We ran DFT-PBE on Ti4AlN5 (R-3m) and found that its atomic volume is 9.4 Å^3/atom.
When LuAgSe2 (P212121) is calculated with DFT-HSE06, the theoretical E_g^dir is 2.111 eV.
We ran r²SCAN+rVV10 on Hf1 Nb1 Si8 Ti2 (Amm2) (+3% biaxial strain parallel to (001)) and found that its DOS near E_F (about ±0.4 eV) is 0.325 states/eV per atom.
We ran rev-vdW-DF2 on SnZnO2 (C2/m) (remark: doubtful) and found that its hole effective mass m_h* harmonically averaged over directions is 1.686 m_0.